First-principles data

Task: estimate the DFT-r2SCAN result for Zn at the Σ19(331)[1-10] STGB in fcc Cu (area per solute atom of 1.11 nm²) (remark: this method missed its lab check).
Answer: min E_seg vs. substitutional solute in bulk Cu (E_seg < 0: segregation favored) -0.08 eV

Task: estimate the r2SCAN on r2SCAN+rVV10 geometries result for the reaction Si-O + HBr → Si-Br + H-O of one molecule with one Si-O bond in H-containing amorphous SiOCN (11 at.% H, simulated as Si40O40N18C10H14) (one site chosen for a low-lying TS, d(Si–O) = 1.63 Å, ∠Si–O–Si = 144°, 4 O on the attacked Si, 2 Si on the leaving O) (remark: not checked against measurements; the glass is a bond-switching model).
Answer: E(pre-reaction complex) − E(empty glass) − E(free molecule) -0.28 eV

Q: What does optB88-vdW//rev-vdW-DF2 give for the SiCl3F adsorbate on a Si/Ti-terminated (131) slab of C54-type TiSi2 (bulk axes a < b < c) (remark: the same calculation in rev-vdW-DF2 missed its lab check on binding energies)?
A: The G_ads (harmonic), 10 Pa, 200 °C is 0.39 eV, the G_ads (harmonic), 10 Pa, 300 °C is 0.64 eV and the G_ads (harmonic), 10 Pa, 400 °C is 0.88 eV.

Task: estimate the HSE06 on r2SCAN geometries result for a Zn atom (bonded to 4 O; 3.93 Å from the defect) at interstitial H (charge +1; as a hydroxyl; nearest metals Ga at 2.3 Å, Zn at 2.5 Å, Ga at 2.7 Å, In at 2.7 Å and Ga at 3.0 Å) in amorphous 3:2:1 indium-gallium-zinc oxide (remark: such values missed their lab check; a learned potential made the glass; the sign means little, as η is near 1).
Answer: nuclear quadrupole coupling constant C_Q of ⁶⁷Zn -20.7 MHz

Task: estimate the RPBE//rev-vdW-DF2 result for Hacac* → acac* + H* on the Rh(100) surface (Hacac: acetylacetone (enol), acac: acetylacetonate).
Answer: transition-state energy relative to the adsorbed reactant 0.91 eV and E_a,app (from the gas-phase reactant) 0.66 eV

Task: estimate the rev-vdW-DF2 result for Ru(tmm)(CO)3 adsorbed on Ru(10-15) precovered with 11.8 H per nm² (1.69 nm² cell, tmm: trimethylenemethane) (remark: a ligand is bound by another atom than usual).
Answer: minimum Ru-Ru bond length between adsorbate and surface 2.69 Å, nearest-neighbour C_ads–Ru_surf distance 2.07 Å, nearest-neighbour O_ads–Ru_surf distance 2.23 Å, maximum Ru–C bond distance in the adsorbate 2.19 Å, internal C-C bond length of the adsorbate 1.45 Å and maximum C–O bond distance in the adsorbate 1.25 Å

Task: estimate the PBEsol + non-self-consistent spin-orbit coupling on rescaled r2SCAN geometries result for Ta2N (P-3m1).
Answer: bulk density of states at the Fermi energy 0.367 states/(eV atom)

Task: estimate the PBE0-D3(BJ)//ωB97X-D3(BJ) result for the gas-phase protolysis Ir(cod)Cp + HI → Ir(cod)I + CpH (cod: 1,5-cyclooctadiene) (remark: the same calculation in ωB97M-V missed its lab check on transition metals' reaction enthalpies).
Answer: ΔH_rxn at 298 K 73.3 kJ/mol

Task: estimate the r2SCAN+rVV10 on r2SCAN geometries result for an extra Ir atom in amorphous SiO2 of low density (charge 0, mean over cells' lowest sites) (remark: not checked against measurements; the glass is a bond-switching model).
Answer: insertion energy relative to bulk Ir 4.70 eV and E_sol (ref. free Ir atom) -2.88 eV

Task: estimate the CCSD(T)//ωB97X-D3(BJ) result for the electron-induced heterolysis Nb(SH)5 → Nb(SH)4⁺ + SH⁻ in the gas phase (remark: not checked against measurements).
Answer: 0 K thermochemical threshold energy 7.10 eV

Task: estimate the transition-state theory on rev-vdW-DF2 with r2SCAN+rVV10's prefactor result for a single Ag adatom on uncoated MgO(100) (remark: the same calculation in r2SCAN+rVV10 missed its lab check on barriers).
Answer: adatom hop rate per path along the easy diffusion direction at 25 °C 5.3e+09 s⁻¹ and adatom hop rate per path along the easy diffusion direction at 100 °C 1.4e+10 s⁻¹

Task: estimate the DFT-r2SCAN result for the V_N–Cl complex in vanadium mononitride (VN) (P-6m2, No. 187) (Cl coordinated by 6 V and 8 N, vacancy formation energy included, Cl from HCl releasing H2, removed N referenced to elemental N) (remark: not checked against measurements).
Answer: solution energy E_sol excluding zero-point energy 5.18 eV and ZPE-corrected solution energy 5.22 eV

Task: estimate the DFT-HSE06 result for a Si atom occupying a Ga lattice site complexed with a Si atom occupying a Ga lattice site in zinc-blende gallium(III) phosphide (charge +1, spin 1/2, about C2v symmetry, nucleus: Ga with 4 P at 2.34 to 2.37 Å, 3.86 Å from the atom with the most spin, mean of 2 alike).
Answer: Voronoi spin population of the atom 0.045 electrons, net s-electron spin within the atom's projector augmented-wave sphere 0.015 electrons, N_p↑ − N_p↓ in the atom's PAW sphere 0.018 electrons and d-projected spin magnetization within the atom's PAW sphere 0.004 electrons

Q: What does r2SCAN+rVV10 give for a free-standing ZrO2 slab (parent phase: polar orthorhombic Pca21, orientation: (001), cation layers: 6) (polar axis c, 1 by 2 cell, positive face plus 2 OH⁻, negative face plus 2 H⁺, Sn for Zr (1) per 53 Å² cell, middle-layer dopants) (remark: not checked against measurements; sensitive to the arrangement of H; the k-mesh can miss a band edge)?
A: The ionization energy at the positive polar face is 6.87 eV, the E_vac − E_VBM at the negative polar surface is 5.83 eV, the electron affinity (EA) on the face with positive polarisation charge is 2.74 eV, the E_ea (negatively polarised face) is 1.70 eV and the calculated band gap (counting any surface states) is 4.13 eV.

Task: estimate the DD-PBE0 on HSE06 geometries result for C on O's site next to Mg on Hf's site in monoclinic HfO2 (P21/c) (charge 0, spin 1, on the O site with 3 Hf at a mean 2.08 Å, about C1 symmetry, nucleus: Hf with 6 O at 2.03 to 2.28 Å and 1 C at 2.47 Å, 2.47 Å from the atom with the most spin) (remark: the ground state is unsure; the isotropic part lacks core polarization).
Answer: isotropic hyperfine coupling constant of ¹⁷⁷Hf 49.2 MHz and dipolar ¹⁷⁷Hf hyperfine coupling constant T (A∥ = a_iso + 2T) 4.79 MHz

Q: What does ωB97X-D3(BJ) give for the transition state of the gas-phase protolysis Hf(N(CH3)2)4 + H2O2 → Hf(N(CH3)2)3(OOH) + HN(CH3)2 (on the S = 0 spin surface)?
A: The length of the Hf-N bond being cleaved is 2.21 Å, the Hf-N Mayer bond order (breaking bond) is 0.65, the length of the H-O bond being cleaved is 1.21 Å, the H-O Mayer bond order (breaking bond) is 0.55, the interatomic distance R(Hf-O) of the incipient bond is 2.34 Å and the Mayer bond order of the developing hafnium–oxygen bond is 0.42.